Calculated properties

When orthorhombic PbBeO2 [Pca2_1] is calculated with r2SCAN+rVV10, the calculated smallest direct band-gap energy Eg,dir is 3.03 eV.

When tetragonal KLaTcO4 [P4/nmm] is calculated with r2SCAN, the E_form is -2.4 eV/atom.

When tetragonal FeCo2 [I4/mmm] is calculated with r2SCAN, the largest local moment is 2.99 Bohr magnetons, the volume magnetization μ0M is 2.26 T, the magnitude of the spin polarization at the Fermi level is 58 % and the FM stabilisation energy against the most favourable competing order is 239 meV per magnetic atom.

When Th13Co8Au6Sn13 [R3] is calculated with r2SCAN, the calculated VBM–CBM gap is 0.4 eV.